Calculated properties

formula & case & functional & remark & shortest bond length between an F atom of the adsorbate and an Ti atom of the surface [Å] & largest change in C-F bond length on adsorption [Å] & largest change in C-H bond length on adsorption [Å] \\
\hline
CH$_{3}$F on clean C54-TiSi$_{2}$(001) & adsorbed without dissociation, 0.64/nm² & r2SCAN+rVV10 & the thin slab distorts; the surface is metastable, as it has a lower form & 2.19 & 0.042 & -0.004 \\